DFT results

TaNbSe5 in No. 10 was studied in MACE-MPA-0 (machine-learned potential), where its lowest optical phonon frequency at Γ (imaginary shown as negative) equals 13.05 cm⁻¹. Within PBEsol, ordered SnSe0.5Te0.5 in No. 166 is found to have a lowest optical phonon frequency at Γ (imaginary shown as negative) of 34.20 cm⁻¹. Within PET-OMat-S (machine-learned potential), Mn3Ni5 in Im-3m is found to have a lowest optical phonon frequency at Γ (imaginary shown as negative) of -60.15 cm⁻¹. willemite-II Si3N4 was studied in SevenNet-0+D3(BJ) (machine-learned potential), where its lowest optical phonon frequency at Γ (imaginary shown as negative) equals 255.8 cm⁻¹.